At the r²SCAN ΔSCF on r²SCAN+rVV10 geometries level, a C atom (in C5H12CuSi; bonded to H, C, Si and Cu) of the adsorbed product of the step O-H* + Cu(hfac)(vtms) → O-Cu(vtms)* + Hhfac (vtms = vinyltrimethylsilane) on monoclinic HfO2(-111) hydroxylated to 2.3 bridged and 2.3 terminal OH groups/nm² (surface coverage 0.76 nm⁻²) (remark: its lab check passed, but had no case like this; the product may have lower forms; less sure, as electrons probably drifted into a level that the hole pulls down) shows a C 1s binding energy (referenced to the vacuum level of the adsorbate-free surface, calibrated to one measured line) of 289.33 eV.
According to PBEsol ΔSCF on r²SCAN+rVV10 geometries, a C atom (in C4H12NO3Si; bonded to N and 3 C) of the adsorbed product of the step O-SiH2(NHtBu)* + O3 → O-SiH(NHtBu)(OOOH)* (earlier: SiH2(NHtBu)2 binds at O-H and loses NHtBu as tBuNH2) on α-cristobalite SiO2(101) with 4.9 Q³ silanols/nm² (surface coverage 0.61 nm⁻²) (remark: its lab check passed, but had no case like this; the product may have lower forms) has a C 1s binding energy (referenced to the vacuum level of the adsorbate-free surface, calibrated to one measured line) of 291.70 eV.
At the r²SCAN ΔSCF on r²SCAN+rVV10 geometries level, a C atom (bonded to 3 H and C; C-C 1.52 Å) of intact adsorbed GaEt3 on bare β-Si3N4(0001) (coverage 0.67 per nm²) (remark: its lab check passed, but had no case like this; the surface is metastable, as it has a lower form; partly dissociated, with a bond stretched by over 18%; at best metastable, as a reacted form is lower) shows a C 1s binding energy (referenced to the vacuum level of the adsorbate-free surface, calibrated to one measured line) of 290.84 eV.